Within HSE06@PBE, a (0001) slab of corundum-type In2O3 [R-3c] (9.7-Å-thick slab) is found to have an EA of 4.9 eV. As measured, In2O3 (Ia-3) has an electron affinity of 4.5 eV.
Within r²SCAN, a neutral O interstitial in WMoTe4 [P21/m] (24-atom simulation cell, with respect to the elemental phases) (remark: doubtful: it includes the strain energy of another functional's geometry) is found to have an energy of formation of -0.3 eV.